Simulation summary

With mBJ, we obtain for BeLi2SnS4 (space group I-4, no. 82) a theoretical band gap of 3.5 eV.
With vdW-DF2, we obtain for ordered TaW0.5Mo0.5P2 (space group P-6m2, no. 187) a theoretical band gap of 0.0 eV.
With HISS, we obtain for Ta2IrPtCu2Al2 (space group P-4m2, no. 115) a theoretical band gap of 0.0 eV.
With hybrid DFT (HSE06), we obtain for CdGaSbSe (space group R3m, no. 160) (-1% biaxial strain in the (0001) plane) a theoretical band gap of 0.9 eV.
Calculations on K2NaLiZn2O4 (space group Cm) (on the lattice of Rb2NaLiZn2O4) with PBE0-1/3+SOC yield a theoretical band gap of 4.5 eV.
With HSEsol, we obtain for Ga2AlBN4 (space group P-42m, no. 111) a theoretical band gap of 4.2 eV.
With hybrid DFT (HSE06), we obtain for ordered In0.4Al0.6As0.6P0.4 (space group R3m, no. 160) (-0.5% biaxial strain in the (0001) plane) a theoretical band gap of 2.1 eV.
With DFT (PBEsol), we obtain for ordered Na0.5Li0.5CoO2 (space group R-3m, no. 166) (2 + 2 superlattice) a theoretical band gap of 0.9 eV.
With revM11, we obtain for Rb2AuI (space group R-3m, no. 166) a theoretical band gap of 7.4 eV.
Calculations on LiSn2I5 (space group C2) (+2% uniaxial strain along [100], other dimensions held) with hybrid DFT (HSE06) yield a theoretical band gap of 1.8 eV.
With TPSS, we obtain for CaHN (space group I4mm) a theoretical band gap of 2.2 eV.
Calculations on Ag2SiSe3 (space group P21/c, no. 14) (-3.6% uniaxial strain along [010], other dimensions held) with r²SCAN50 yield a theoretical band gap of 4.4 eV.